Computed values

Crystal & Symmetry & Method & Remark & Heat of formation [eV per atom] \\
\hline
magnesium germanium phosphide & R-3m, rhombohedral & DFT-PBEsol & - & -0.14 \\
C2 Nb1 Si1 & P3m1, trigonal & DFT-PBEsol & - & 0.06 \\
Zr3ScN4 & Pm-3m & DFT-PBE & - & -1.83 \\
C2 Nb1 Ta1 & P-6m2, hexagonal & SevenNet-l3i5 (machine-learned potential) & - & -0.17 \\
WSi2C3 & P3m1 & DFT-PBE & doubtful: it includes the strain energy of another functional's geometry & 0.11 \\
full-Heusler YPd2Pb & - & PET-OMAD-S (machine-learned potential) & - & -0.71 \\
Ti3InN4 & Pm-3m & DFT (LDA) & - & -1.35 \\
rock-salt ScBi & Fm-3m & PET-OMAD-S (machine-learned potential) & - & -0.74 \\
C2 Mo2 N1 Ta1 & P-3m1, trigonal & DFT-PBEsol & - & -0.30 \\
Ga3 In1 Sb4 & P-43m, cubic & PET-OMAD-S (machine-learned potential) & - & -0.10 \\
As1 Br1 Sr2 & R-3m, rhombohedral & PET-MAD-S 1.6 (machine-learned potential) & - & -1.91 \\
Ru2 Ti3 & I4/mmm, tetragonal & MACE-MPA-0 (machine-learned potential) & - & -0.63 \\